DFT results

1. SrY2Te4 in Cmcm: DFT (LDA) calculated max. energy gap near E_F 0.438 eV, calculated occupied-unoccupied gap 0.438 eV
2. B2 PtAl: DFT-r2SCAN compression modulus 207 GPa
3. Ba2 Nb1 O6 Ti1 in Fm3̄m, neutral vacancy on the barium sublattice, 40-atom cell, chemical potentials of the pure elements: PET-MAD-S 1.6 (machine-learned potential) formation energy 3.79 eV
4. Co1 Fe2 Se4 in C2/m, (010) slab, t_film = 8.7 Å: BEEF-vdW D(E) averaged from about 0.2 eV below to about 0.2 eV above E_F 0.702 states/eV per atom, electron spin polarization in an energy window around E_F -29.16 %, maximum atom-resolved spin moment 1.854 μ_B
5. Ge4 Si9 Sn1 in R3m, neutral antisite germanium on the silicon sublattice (site 8 of 9), 42-atom cell, chemical potentials of the pure elements: DFT-HSE06 (remark: doubtful: it includes the strain energy of another functional's geometry) formation energy -0.01 eV
6. K2B2Se7 in P-1, neutral B vacancy, 44-atom cell, from the pure elements: DFT-PBEsol formation energy 1.81 eV
7. Nb1 S8 Se2 Sn4 in P3̄m1, chlorine dopant on a selenium site, sublattice concentration 1/6: HSEsol D(E) averaged from about 0.4 eV below to about 0.4 eV above E_F 0.202 states/eV per atom
8. Y4SbBi3 in P2/c: DFT-PBEsol D(E) averaged from about 0.4 eV below to about 0.4 eV above E_F 0.164 states/eV per atom
9. Au1 In2 Ni2 in P3m1: TM D(E) averaged from about 0.4 eV below to about 0.4 eV above E_F 0.572 states/eV per atom
10. As3 Cu1 Ge2 in Imm2, (010) slab, t_film = 17.7 Å: r2SCAN+SOC D(E) averaged from about 0.2 eV below to about 0.2 eV above E_F 0.161 states/eV per atom
11. Hf3V2S10 in C2/m: rVV10 compression modulus 40 GPa
12. La1 Mg1 Sb2 in P4/nmm, neutral antisite magnesium on the antimony sublattice (8-fold site), 32-atom cell, chemical potentials of the pure elements: DFT-r2SCAN formation energy 1.31 eV
13. Mg1 O8 P2 Sn1 in C2/m: DFT-r2SCAN lattice constant a 7.917 Å, lattice parameter b 5.265 Å, unit-cell edge length c 6.558 Å
14. Pt2Te3 in R-3m, Cd substituting for Pt (next to 3 Pt and 3 Te), 1 in 16: MACE-MPA-0 (machine-learned potential) (remark: doubtful: it includes the strain energy of another functional's geometry) substitution energy 1.11 eV
15. LaCoAs2 in P4/nmm, neutral Co vacancy, 32-atom cell, from the pure elements: MACE-MPA-0 (machine-learned potential) formation energy 0.57 eV
16. LaCoC in P42/mmc, neutral La vacancy, 24-atom cell: DFT-r2SCAN average nearest-neighbor outward relaxation at the defect site 0.070 Å, max. displacement of host atoms 0.340 Å
17. Co7Pd2Ni5 in P3m1: r2SCAN+rVV10 D(E) averaged from about 0.4 eV below to about 0.4 eV above E_F 0.987 states/eV per atom, electron spin polarization in an energy window around E_F -69.95 %, maximum atom-resolved spin moment 1.992 μ_B
18. Ag8 Cu1 in R3̄: DFT (LDA) calculated bandgap 0.00 eV
19. α-MgCl2 in R-3m: PBEsol+D3 calculated bandgap 5.43 eV; vs measured: band gap = 9.2 eV
20. Fe4Zn3, (001) film, about 10 Å thick ({100} on the underlying cubic axes): WC magnetic moment per atom 1.02 Bohr magnetons per atom
21. SrMgZn in P31m, neutral Mg vacancy, 27-atom cell: DFT-r2SCAN average nearest-neighbor outward relaxation at the defect site 0.029 Å, max. displacement of host atoms 0.373 Å
22. Fe1 Pt1 Rh2 in P4/mmm, neutral antisite iron on the platinum sublattice, 32 atoms/cell: BEEF-vdW D(E) averaged from about 0.4 eV below to about 0.4 eV above E_F 1.013 states/eV per atom, electron spin polarization in an energy window around E_F 0.12 %, net spin magnetic moment per cell 34.36 μ_B, maximum atom-resolved spin moment 3.115 μ_B
23. Au4 Ba2 Ge3 Zn1 in P4̄m2, antimony dopant on a germanium site (4-fold site), 16.7% Sb substitution: DFT-HSE06 D(E) averaged from about 0.4 eV below to about 0.4 eV above E_F 0.376 states/eV per atom
24. In3 Sn3 Y10 in P6̄2m: DFT-HSE06 D(E) averaged from about 0.4 eV below to about 0.4 eV above E_F 0.519 states/eV per atom
25. Sr2LaRh4Sb3 in C222, Ru substituting for Rh (site 1 of 3), 1 in 12: MS1 D(E) averaged from about 0.4 eV below to about 0.4 eV above E_F 0.590 states/eV per atom
26. ordered Ta₀.₄Nb₀.₆Ru in P2/m, neutral antisite tantalum on the ruthenium sublattice (next to 4 Nb, 6 Ru and 4 Ta), 30 atoms/cell: DFT-HSE06 D(E) averaged from about 0.4 eV below to about 0.4 eV above E_F 0.540 states/eV per atom
27. B1 Fe6 Ge1 Si1 in P6̄: PBEsol+SOC magnetic moment per atom 1.36 Bohr magnetons per atom
28. Sr2CuO3 in Immm: DFT-r2SCAN formation energy from the elements -2.34 eV per atom
29. V2WSi6 in C222: DFT (LDA) (remark: doubtful: it includes the strain energy of another functional's geometry) formation energy from the elements -0.51 eV per atom
30. O12 U1 Y6 in R3̄, neutral vacancy on the yttrium sublattice, 38 atoms/cell: DFT-PBEsol average nearest-neighbor outward relaxation at the defect site 0.202 Å, max. displacement of host atoms 0.273 Å
31. H6 Li1 Na2 Rh1 in P3̄m1, neutral antisite lithium on the sodium sublattice, 60 atoms/cell: evGW@r2SCAN calculated max. energy gap near E_F 5.840 eV, calculated occupied-unoccupied gap 5.840 eV
32. La1 O4 Y1 in Cm, (010) slab, t_film = 7.9 Å: DFT-PBEsol ionization energy 3.96 eV